| formula | symmetry | case | method | remark | metastable ε(+/0) − E_v [eV] | metastable E_c − ε(+/0) [eV] |
|---|---|---|---|---|---|---|
| CuAu-I ordered InGaAs2 | P-4m2 | C on As's site next to C on As's site, an ordered alloy | HSE | the host may rearrange around C_As–C_As(0) | 0.40 | 0.23 |